formula & space group & case & functional & remark & result \\
\hline
hexagonal La$_{2}$O$_{3}$ with a bare (0001) surface & - & O atom (bonded to C, and to 2 La of the surface) of intact adsorbed acetic acid, surface coverage 0.83 nm⁻² & r2SCAN ΔSCF on r2SCAN+rVV10 geometries & its lab check passed, but had no case like this; at best metastable, as a reacted form is lower; a little less sure, as it converged slowly & E$_{B}$(O 1s) (adsorbate-free surface E$_{vac}$ = 0, calibrated to one experimental line) 534.89 eV \\
reaction Sc(Me-amd)3* → Sc(CH3NC(CH3)NCH2)(Me-amd)2* + H* on Al/Sc-terminated Al3Sc(111) precovered with 6.9 H per nm² & - & 2.03 nm² cell, Me-amd: N,N'-dimethylacetamidinate & RPBE//rev-vdW-DF2 & the layer rearranges into a higher form than its reference, and a lower one may exist; the search may have missed a lower arrangement of the layer & TS energy vs. gas-phase reactant 2.37 eV \\
alpha-quartz germania & P3$_{1}$21, trigonal & vacancy-assisted diffusion of substitutional C on O sites, path: the lowest for long-range travel, charge 0 & r²SCAN & a rival form or path lies close; the supercell may bias an open shell's anisotropy; not checked against measurements & slope of migration energy vs. tensile biaxial strain in the (001) plane 15 meV/%; minimum strain derivative of the migration barrier over orientations, uniaxial stress along [100] (tensile strain positive) 0 meV/%; maximum strain derivative of the migration barrier over orientations, uniaxial stress along [100] (tensile strain positive) 12 meV/% \\
Cl-modified monolayer MoS$_{2}$ (2.9 Cl/nm²) & - & recoil ejection of Cl from the surface, 4.789 eV Cl recoil perpendicular to and away from the surface, site 4.29 Å below the outermost atom, 2 Cl–Mo surface bonds, cell area 1.40 nm², 0 K, one run & r2SCAN molecular dynamics & - & magnetic moment from the spin density inside the Cl's atomic spheres at a simulation time of 10.26 fs 0.02 μB; magnetic moment from the spin density inside the Cl's atomic spheres at a simulation time of 22.49 fs 0.05 μB; magnetic moment from the spin density inside the Cl's atomic spheres at a simulation time of 37.43 fs 0.15 μB; magnetic moment from the spin density inside the Cl's atomic spheres at a simulation time of 55.65 fs 0.24 μB; magnetic moment from the spin density inside the Cl's atomic spheres at a simulation time of 76.33 fs 0.25 μB; magnetic moment from the spin density inside the Cl's atomic spheres at a simulation time of 99.82 fs 0.31 μB \\
zinc-blende GaP & F-43m & Re on Ga's site, net spin 0 μB at charge 0 and 1 μB at charge -1 & HSE06 + one-dimensional multiphonon theory & from an extrapolated curve; such values missed their lab check badly, and real capture can be far faster & direct multiphonon-emission cross section for conduction-band electron capture at room temperature, q = 0 3.1e-16 cm²; direct multiphonon-emission cross section for conduction-band electron capture at 150 K, q = 0 6.4e-17 cm²; direct multiphonon-emission cross section for conduction-band electron capture at 450 K, q = 0 7.7e-16 cm²; electron trapping coefficient at room temperature via direct multiphonon emission, trap charge state 0 prior to capture 5.8e-09 cm³/s; apparent activation energy for thermally activated electron capture, from σ$_{n}$(T) near 300 K, capture at charge 0 0.06 eV \\
4-atom tin cluster on the bare (0001) face of β-Si$_{3}$N$_{4}$ & - & lowest-energy geometry found, no chemical reaction with the support & r2SCAN+rVV10 & this method missed its lab check; the surface is metastable, as it has a lower form & energy released per atom when isolated adatoms aggregate into the cluster (positive if exothermic) 0.39 eV; energy released per atom on forming the adsorbed cluster from free gas-phase atoms (positive if exothermic) 4.40 eV; binding energy relative to separate adsorbed clusters of 2 and 2 atoms (positive if bound) 0.57 eV \\
Cl-covered Si(110) & - & neutral N atom on Si's site, 1.25 nm² cell & rev-vdW-DF2//r2SCAN+rVV10 & r2SCAN+rVV10 missed its lab check; includes a rearrangement of the surface; includes the strain of a crowded layer & E$_{seg}$ (layer 6 → layer 2), negative if favorable -0.80 eV; segregation energy from the sixth atomic layer to the third atomic layer, negative if favourable -0.27 eV; segregation energy to the 4th atomic layer from the 6th (negative = energetically favored) -0.08 eV \\
HZO & Pc, monoclinic & C substituting for O (CO), polar orthorhombic phase, Hf and Zr in alternate (001) planes, charge +3, at a 4-fold site of O, C1 symmetry, atom: the defect's C, with 2 O, 1 Hf and 2 Zr as neighbours & r²SCAN & - & ω$_{E}$ (stiffest axis, all other atoms clamped) 867 1/cm; Einstein-oscillator wavenumber ν̃_E for one atom vibrating along its second-stiffest axis in an otherwise rigid lattice 828 1/cm; single-atom vibrational frequency in the softest direction with all other atoms frozen 488 1/cm \\
wurtzite GaN & P63mc & Mn on Ga's site next to Si on Ga's site, charge 0, Cs symmetry, local vibrational mode: the 3rd highest of 8, mainly a stretch of N-Si & PBEsol at r2SCAN's lattice & may lie within the host's longitudinal optical band & harmonic vibrational wavenumber 745 1/cm \\
gallium vacancy in the vicinity of the interface between a pseudomorphic Al$_{0.25}$Ga$_{0.75}$N layer and GaN(0001) & - & interface 2: N-polar GaN(000$\bar{1}$) in contact with Al$_{0.25}$Ga$_{0.75}$N, site 1.0 Å into Al$_{0.25}$Ga$_{0.75}$N with 4 N neighbours & r²SCAN & one site in one model; the defect moves or rebonds away from this site; not converged with the cell's size; the same calculation in HSE06 missed its lab check & thermodynamic charge-state transition energy (+3/0) from the valence band top of GaN 0.02 eV \\
bare TiO$_{2}$ anatase (101) surface & - & surface O atom (bonded to 2 Ti, and to Zr of the adsorbate; level with the adsorbate-free surface's top heavy atom; one of 2 alike) beside intact adsorbed ZrCl4, surface coverage 0.86 nm⁻² & HSE06 ΔSCF on r2SCAN+rVV10 geometries & its lab check passed, but had no case like this & E$_{B}$(O 1s) (adsorbate-free surface E$_{vac}$ = 0, calibrated to one experimental line) 535.83 eV; O 1s CLS relative to the substrate component 0.18 eV \\
amorphous Ga-Zn oxide (Ga:Zn = 5:1) & - & O atom (bonded to 2 Ga; 3.95 Å from the defect) at an O vacancy (charge +2; the missing O was bonded to 3 Ga and 1 Zn; nearest metals Zn at 2.3 Å, Ga at 2.4 Å, Ga at 2.5 Å, Ga at 2.6 Å and Ga at 3.2 Å) & LAK on r2SCAN geometries & such values missed their lab check; a learned potential made the glass; includes a lasting rearrangement of the glass; the sign means little, as η is near 1 & C_Q (e²qQ/h) of ¹⁷O 4.83 MHz \\
lone Pt adatom on stepped Zr(0001) at the B step (triangular microfacet) & - & - & GGA-PBEsol & - & first-neighbor distance to Zr at the foot of the step 2.62 angstrom; absolute Hirshfeld spin magnetic moment at the base of the step 0.00 μB \\
the reaction SiHOC(CF3)(CHC(CF3)(O))* → SiOC(CF3)(CHC(CF3)(O))* + H* on Cu(111) & - & - & rev-vdW-DF2 & a lower path, on which other bonds change too, may exist & length of the breaking Si-H bond in the transition state 1.91 angstrom; magnitude of the imaginary vibrational wavenumber at the saddle point, slab kept rigid 423 1/cm; net Bader charge of the adsorbate at the transition state -0.70 e; zero-point energy correction to the forward activation energy -0.09 eV \\
wurtzite Al0.67Sc0.33N with Ca on 4.17% of the cation sites and Hf on 4.17% of the cation sites & - & stress-free, one quasi-random Al28Sc16Hf2Ca2N48 cell, single domain & r2SCAN+rVV10 & - & e33^clamped-ion -0.50 C/m2; e33 − e33^(0), with e33^(0) the clamped-ion term 3.08 C/m2; frozen-ion elastic constant C33 348 GPa \\
tungsten carbide & P$\bar{6}$m2, hexagonal & vacancy-mediated migration of Ga, substitutional on the C site, paired with a C vacancy, chemical potentials limited by the elemental phases or spontaneous vacancy formation, competing compounds neglected & PBEsol on r2SCAN geometries & the same calculation in r2SCAN missed its lab check; diffusion in real samples may be far faster & activation energy of diffusion with equilibrium vacancies, W-rich 4.93 eV; activation energy of diffusion with equilibrium vacancies, C-rich 5.43 eV \\
m-hafnia & - & F–S complex (FO–SO), charge 0, spin 1/2, on the O site with 3 Hf at a mean 2.08 Å and the O site with 3 Hf at a mean 2.08 Å, about C1 symmetry, nucleus: Hf with 5 O at 2.12 to 2.20 Å, 1 F at 2.30 Å and 1 S at 2.40 Å, with the most spin & HSE06 & this charge is never the stable one & site spin magnetisation (Voronoi-cell integration) 0.368 electrons; s-orbital spin population in the atom's PAW sphere 0.002 electrons; p contribution to the site's PAW-sphere spin magnetisation 0.003 electrons; d contribution to the site's PAW-sphere spin magnetisation 0.335 electrons \\
a-In–Ga–Zn–O with cation ratio In:Ga:Zn = 5:1:6 & - & O atom (neighbours In at 2.06 Å (which has 5 O), In at 2.07 Å (6 O), In at 2.11 Å (6 O)), defect-free, melt-quenched sample 6, broadened by 1 eV, energy scale aligned to the experimental peak of ZnO & r2SCAN with a full core hole & not checked against measurements; a learned potential made the glass & maximum cross-section σ$_{max}$ of the 1st of 3 O K-edge absorption peaks 0.88 Mb; σ$_{abs}$ at O K-edge peak 2 of 3 0.73 Mb; O K-edge NEXAFS cross section at the 3rd of 3 maxima 0.42 Mb \\
regular O atom near the interface of amorphous SiO2 on rutile SnO2(101) & - & 0.8 Å into the amorphous SiO2 from interface 1, total charge +1, reaction: O-H → H on another O, sought towards the channel's middle & HSE06 & one path at one site in one model; a route with other bond changes is lower; not checked against measurements & energy barrier from the initial state to the transition state 1.68 eV; reverse barrier 0.95 eV \\
bare Pt(111) & - & surface Pt atom (bonded to 9 Pt, and to Cl of the adsorbate; level with the adsorbate-free surface's top heavy atom; one of 3 alike) beside adsorbed atomic Cl, coverage 0.94 per nm² & RPBE ΔSCF on r2SCAN+rVV10 geometries & - & Pt 4f7/2 binding energy (referenced to the Fermi level, calibrated to one measured line) 70.93 eV; Pt 4f7/2 CLS relative to the substrate component -0.13 eV \\
monolayer of SnS-type GeSe containing an uncharged 180° domain wall & - & at +2% strain along the armchair axis with the other axis held, started between two rows, two walls per 6 cells & GGA-PBEsol & not checked against measurements; the wall may be at a saddle, and functionals differ widely & DW energy E$_{DW}$ (negative if the striped state is preferred) 40.78 meV/Å; polar displacement ratio u$_{max}$/u$_{0}$ (peak between walls over uniform layer) 0.56 \\
niobium incorporated at one Si lattice site 2.7 Å beneath the IrSi(011) surface (Si-terminated) & - & indices refer to a cell with b < a < c & RPBE on rescaled rev-vdW-DF2 geometries & the same calculation in rev-vdW-DF2 missed its lab check on pure metals; a whole plane shifted sideways, so it may depend on the slab's size; reference state: a whole plane shifted sideways, so it may depend on the slab's size & E$_{seg}$ (vs. equivalent site 4.5 Å deep, negative when this site is preferred) -0.36 eV \\
a-In–Ga–Zn–O with cation ratio In:Ga:Zn = 1:2:1 & - & O atom (bonded to 1 In, 1 Ga and 2 Zn; 2.54 Å from the defect) at an O vacancy holding one H (charge -1; as H on metal; the missing O was bonded to 1 In, 1 Ga and 1 Zn; nearest metals Ga at 1.8 Å, Zn at 2.1 Å, In at 2.6 Å, Zn at 3.0 Å and Ga at 3.2 Å) & HSE06 on r2SCAN geometries & such values missed their lab check; a learned potential made the glass; it may ionize in a larger cell; metals trap two of the electrons, and in HSE06 such forms are almost never as stable as charge +1; the sign means little, as η is near 1 & C_Q (e²qQ/h) of ¹⁷O -3.57 MHz \\
thermal ALD of CoAl on Al/Co-terminated CoAl(110) from Co(tmeda)Cl2, then Al(N(CH3)2)3, then H2 & - & doses: 10 Pa for 2 s then 100 Pa for 10 s then 100 Pa for 10 s, with 5 s purges, tmeda: tetramethylethylenediamine & a mean-field microkinetic model on RPBE//rev-vdW-DF2 (worse than guessing on published processes) & this model missed its lab check; the model has no sink for the precursor's carbon, so any that stays limits growth; no growth of CoAl, with solid C favoured; that may be false, as this functional puts deposition too far uphill; not yet steady & net Al growth per cycle at 200 °C 0.00 atoms/nm²; net Co growth per cycle at 200 °C 0.10 atoms/nm² \\